{"compound": "C₁₃H₁₉Cl₂NO", "space_group": "No. 2", "method": "r²SCAN+rVV10", "abs(CQ) for N [MHz]": 1.38, "highest N NQR frequency [MHz]": 1.32}
{"compound": "La₂Au₄Ge₃Bi", "space_group": "No. 115", "method": "r²SCAN", "abs(CQ) for Bi [MHz]": 361, "highest Bi NQR frequency [MHz]": 60.2}
{"compound": "C₂H₈Cl₃CuN", "space_group": "No. 15", "method": "r²SCAN+rVV10", "abs(CQ) for Cu [MHz]": 70.6, "highest Cu NQR frequency [MHz]": 36.9}
{"compound": "intermetallic Mg₅Pd₂ZnIn₂", "space_group": "No. 127", "method": "r²SCAN", "abs(CQ) for Zn [MHz]": 13.3, "highest Zn NQR frequency [MHz]": 3.98, "electric field gradient Vzz at In [×10²¹ V/m²]": -13.0, "In quadrupolar asymmetry parameter ηQ": 0.05, "abs(CQ) for In [MHz]": 243, "highest In NQR frequency [MHz]": 40.5}